First-principles data

- SbBrCl3 (P1), neutral Cl antisite on the Br site (site 1 of 2), 30-atom cell, from the pure elements: rMS-RPBEl (remark: doubtful: it includes the strain energy of another functional's geometry) energy of formation -0.37 eV